DFT results

CaYRh₂ [Fm3̄m] was studied in rMS-RPBEl, where its DOS within ~0.2 eV of EF equals 0.376 states/eV per atom and its average Fermi velocity equals 7.846 10⁵ m/s.

NbNi₂Ag [P4/mmm] was studied in DFT-r2SCAN, where its DOS within ~0.2 eV of EF equals 0.739 states/eV per atom and its average Fermi velocity equals 3.872 10⁵ m/s.

Within r²SCAN+rVV10, WRuCoPd [Pmmm] is found to have a DOS within ~0.2 eV of EF of 0.557 states/eV per atom, an average Fermi velocity of 4.296 10⁵ m/s, a spin polarization around the Fermi energy of 11.25 % and a maximum spin magnetic moment on a single atom of 1.526 μ_B.

Within DFT-HSE06, Pt₃Ag₅ [R3̄m] (remark: doubtful) is found to have a DOS within ~0.2 eV of EF of 0.279 states/eV per atom.